With optB88-vdW, we obtain for chalcopyrite Ga$_{0.5}$Al$_{0.5}$P a cell volume per atom of 20.9 A^3/atom.

Calculations on hexagonal RbBrF$_2$ (#194) (ε$_{biax}$ = +1% in the (0001) plane) with SevenNet-0 (machine-learned potential) (remark: without LO-TO splitting) yield a top zone-centre optical mode of 422 cm^-1.

With r²SCAN, we obtain for hexagonal NaLuO$_2$ (#194) a cell volume per atom of 13.2 A^3/atom.

Calculations on ScCu4Cd (F-43m) (-2.4% biaxial strain in the (110) plane) with optPBE-vdW yield a DOS within ~0.2 eV of E$_F$ of 0.497 states/eV per atom, a strain energy of 11.14 meV atom⁻¹ and a mean biaxial stress (tension positive) of -5.015 GPa.

With HSE, we obtain for monoclinic ordered FrTlI$_{1.5}$Br$_{0.5}$ (#6) a calculated lowest direct bandgap of 3.811 eV.

Calculations on RbK2TlI4 (P2/m) with WC yield a calculated lowest direct bandgap of 3.359 eV.

With mTASK, we obtain for trigonal In$_2$Al$_4$P$_5$As (#156) (lattice fixed to that of Ga$_2$Al$_4$P$_5$As) a calculated E$_g$ of 2.04 eV.

With PET-MAD-S 1.6 (machine-learned potential), we obtain for SnSiGe5C (Pm) a speed of sound (longitudinal, polycrystalline) of 5.068 km/s, a transverse elastic wave velocity in the polycrystal of 2.951 km/s and a Debye characteristic temperature from elastic data of 355.3 K.

With GGA-PBEsol, we obtain for orthorhombic Pb$_4$SnS$_3$Se$_2$ (#44) (ε$_{biax}$ = -2% in the (100) plane) (remark: without LO-TO splitting) a top zone-centre optical mode of 218 cm^-1.

Calculations on cubic La$_3$EuPo$_4$ (#221) with r²SCAN yield a DOS within ~0.4 eV of E$_F$ of 0.671 states/eV per atom, a spin polarization near E$_F$ of 10.47 %, a G$_{VRH}$ of 22.10 GPa, a Hill Young's modulus E$_H$ of 57.26 GPa, a largest normal-mode wavenumber at the simulation cell's Brillouin-zone center of 125.2 cm^-1 and a largest single-site spin moment (m$_{max}$) of 6.979 μ_B.

Calculations on trigonal CsLiGeF$_6$ (#149) (ε$_{biax}$ = +1.5% in the (0001) plane) with optB88-vdW yield a cell volume per atom of 17.1 A^3/atom.

Calculations on tetragonal Mo$_2$IrRu$_5$Al$_4$ (#139) with GGA-PBEsol yield a calculated E$_g$ of 0.00 eV.

With HSE, we obtain for triclinic RbVOBrCl$_3$ (#1) a calculated E$_g$ of 2.26 eV.

With BLYP, we obtain for tetragonal Mg$_6$LaZr (#123) a cell volume per atom of 24.7 A^3/atom.

With r²SCAN, we obtain for trigonal Na$_3$H$_2$F (#164) a lattice parameter a of 3.333 Å, a unit-cell edge length c of 8.168 Å, a density of 1.901 g/cc, an avg. NN distance r$_{NN}$ of 2.350 Å and an average distance d$_{avg}$ from Na to the 6 nearest atoms of 2.358 Å.

With GGA-PBEsol, we obtain for monoclinic MgPbHg$_2$S$_4$ (#8) (lattice fixed to that of MgCdHg$_2$S$_4$) a calculated lowest direct bandgap of 1.045 eV.

Calculations on hexagonal Ta$_4$AuC$_2$S (#187) with BLYP (remark: doubtful: it includes the strain energy of another functional's geometry) yield a formation energy per atom of -0.59 eV/atom.

With r2SCAN+D3(BJ)-ATM, we obtain for Cs2PdTe2 (Immm) a formation energy per atom of -0.98 eV/atom.

With GGA-PBEsol, we obtain for hexagonal Nb$_4$WC$_2$N$_3$ (#187) a lowest ω$_{opt}$(Γ) (< 0 if imaginary) of 98.10 cm^-1, a basal-plane resistivity due to electron-phonon scattering at room temperature of 19.84 uOhm cm, a 300 K lattice-scattering resistivity along c of 63.32 uOhm cm, an electron-phonon mass enhancement parameter λ of 0.261 and an electron mean free path at room temperature of 7.377 nm.

With LDA, we obtain for cubic CaSn$_2$ (#227) a cell volume per atom of 27.0 A^3/atom.

With GGA-PBEsol, we obtain for orthorhombic TaMnIrNi (#47) a total magnetic moment per atom of 0.42 μB per atom.

Calculations on Sb2Se5 (Fdd2) with r2SCAN0 yield a calculated E$_g$ of 2.67 eV.

Calculations on Rb2AgCuTe2 (No. 187) with r²SCAN yield a calculated lowest direct bandgap of 0.773 eV.

With GGA-PBEsol, we obtain for WC-type RuB a Debye characteristic temperature from elastic data of 703.0 K.